Task: estimate the HSE06 result for Mg4Zn4TeSe7 in Pm.
Answer: average nearest-neighbor distance around Te (CN = 4) 2.678 Å and average nearest-neighbor distance around Se (CN = 4) 2.530 Å

Task: estimate the HSEsol result for HfZr6Ti5Fe2Se4 in Cm (remark: doubtful: it includes the strain energy of another functional's geometry).
Answer: mixing enthalpy with respect to P31m Hf3Zr3FeSe2 and P31m Zr3Ti3FeSe2 16.80 meV/atom

Q: What does HSEsol give for a rutile-type SiO2(100) slab (8.4 Å thick film)?
A: The EA is 3.3 eV.
Experimentally, SiO2 (phase not stated) has an electron affinity of 0.9 eV.

Task: estimate the SOGGA result for a neutral vacant Ir site (Va_Ir) in intermetallic TiIrCoAl in P4mm, no. 99 (32-atom host supercell).
Answer: electronic DOS in a window of about ±0.4 eV centered on the Fermi energy 0.608 states/eV per atom

Task: estimate the r2SCAN+rVV10 result for MnCoSe2 in P-4m2.
Answer: net spin moment 1.4 μ_B/atom

Task: estimate the HSE06 result for the (010) surface of Pd3In2As in Cmc21 (10.2 Å film).
Answer: theoretical band gap Eg 0.0 eV

Task: estimate the r2SCAN result for an Au-for-Zn substitution (Au_Zn) (site 4 of 5) in intermetallic Sr2PtZn7 in C222, no. 21 (sublattice concentration 1/21).
Answer: electronic DOS in a window of about ±0.4 eV centered on the Fermi energy 0.436 states/eV per atom

Q: What does PBEsol+DMFT give for the (110) face of lithium lutetium nickel germanide (LiLuNiGe) in F-43m, no. 216 (4.3 Å thick film)?
A: The maximum long-time d-shell magnetic moment in the paramagnetic phase is 0.000 μ_B, the largest instantaneous d-electron local moment is 0.977 μ_B and the quasiparticle mass enhancement 1/Z is 1.058.

Q: What does HSE06 give for Sb substituting for Mo (site 2 of 3) in MoTe2 in P-6m2 (1 in 12)?
A: The theoretical HOMO-LUMO gap is 0.000 eV.

Task: estimate the PBEsol result for intermetallic Mg7Zn2Al2 in C2/m, no. 12.
Answer: average volume per atom 20 Å³/atom

Task: estimate the PBEsol result for the (10-10) surface of Zr2Ga in P63/mmc (8.3 Å film) (remark: doubtful).
Answer: electronic DOS in a window of about ±0.2 eV centered on the Fermi energy 1.303 states/eV per atom

Task: estimate the HSE12 result for a Hg2Zn2STe3(010) slab in Cm, no. 8 (10.8 Å thick film).
Answer: ionization potential 5.9 eV

Task: estimate the MS2 result for strontium tin lead oxide (Sr8SnPbO12) in R-3, no. 148.
Answer: electron effective mass 0.46 m0

Task: estimate the PBEsol result for the (10-10) surface of ScAgSn in P63mc (3.9 Å film).
Answer: γ_surf 1.4 J m⁻²

Task: estimate the HSE06 result for niobium chromium selenide (NbCr2Se6) in C2/m, no. 12.
Answer: theoretical band gap Eg 0.0 eV

Task: estimate the PBEsol+DMFT result for a Sb-for-Ru substitution (Sb_Ru) in TiSi2-type RuAl2 (sublattice concentration 1/8).
Answer: maximum long-time d-shell magnetic moment in the paramagnetic phase 0.059 μ_B and largest instantaneous d-electron local moment 1.414 μ_B

Task: estimate the PBEsol result for Hf5SnSb2 in I4/mcm.
Answer: B0 128 GPa

Task: estimate the r2SCAN result for HfZrTi2N4 in R-3m.
Answer: lattice constant a 3.124 Å and c 30.37 Å

Q: What does r2SCAN give for intermetallic MgRh2In in Fm-3m, no. 225?
A: The E_form is -0.6 eV atom⁻¹.

Task: estimate the PBEsol result for HgSn3SbAs in P21/m, no. 11.
Answer: average volume per atom 26 Å³/atom

Q: What does HSE06 give for a Pb-for-Na substitution (Pb_Na) in sodium barium gallium fluoride (NaBaGaF6) in P312, no. 149 (sublattice concentration 1/6)?
A: The lattice constant a is 5.678 Å, the c is 5.339 Å, the doped-site bond distance d_avg, averaged over the 6 nearest neighbours is 2.562 Å and the relative change in volume per atom is 2.173 %.

Q: What does PBEsol give for a neutral vacant Sc site (Va_Sc) in Sc4PS4 in I4/m, no. 87 (36-atom host supercell)?
A: The electronic DOS in a window of about ±0.4 eV centered on the Fermi energy is 0.208 states/eV per atom.

Q: What does optPBE-vdW give for the (001) face of zirconium zinc oxide (Zr3Zn2O) in P4132, no. 213 (5.4 Å thick film)?
A: The work function is 3.7 eV.

Q: What does HSE06 give for Pb substituting for Bi in In4BiTe2 in I41/amd (1 in 4) (remark: doubtful)?
A: The substitutional energy is 0.1 eV.